Computed values

TiPt2SSe5 (Cm) by HSE06+D3 -> Ti-site bond length averaged over the 6 nearest neighbours 2.513 Å